[r2SCAN with HSE06 band edges] Ga3AlP4 (P-43m), Au on Al's site, an ordered alloy (remark: such peaks were too low in GaN): vertical emission energy for radiative hole capture by the -2 state = 1.07 eV
[r2SCAN with HSE06 band edges] Si2CN4 (Aea2), Zr on Si's site (remark: may be too deep; the carriers may be the host's own; a charge may not be stable; such peaks were too low in GaN): vertical emission energy for radiative hole capture by the -2 state = 3.03 eV
[r2SCAN+rVV10 with HSE06 band edges] 2H-molybdenum(IV) telluride (P6₃/mmc), hydrogen interstitial (Hᵢ) (remark: such peaks were too low in GaN): vertical emission energy for radiative hole capture by the 0 state = 0.68 eV
[r2SCAN with HSE06 band edges] tetragonal barium metatitanate (P4mm), iridium atom occupying a titanium lattice site (IrTi) (remark: the perfect host is probably unstable at 0 K; a charge may not be stable; such peaks were too low in GaN): vertical emission energy for radiative hole capture by the 0 state = 0.92 eV
[r2SCAN with HSE06 band edges] GaAl₇N₈ (Cm), rhenium atom occupying a gallium lattice site (ReGa), chemically ordered alloy (remark: such peaks were too low in GaN): peak emission energy Eem for electron capture at charge +2 (if radiative) = 2.16 eV
[r2SCAN with HSE06 band edges] rhombohedral perovskite lanthanum aluminium oxide, silicon atom occupying an oxygen lattice site (SiO) (remark: an unsure finite-size correction; a charge may not be stable; such peaks were too low in GaN): vertical emission energy for radiative hole capture by the +3 state = 1.69 eV
[r2SCAN with HSE06 band edges] α-quartz germanium(IV) oxide, gold atom occupying a germanium lattice site (AuGe) (remark: such peaks were too low in GaN): peak emission energy Eem for electron capture at charge 0 (if radiative) = 2.15 eV
[r2SCAN with HSE06 band edges] zirconium(IV) silicate (I4₁/amd), ruthenium atom occupying a zirconium lattice site (RuZr) (remark: such peaks were too low in GaN): peak emission energy Eem for electron capture at charge 0 (if radiative) = 2.35 eV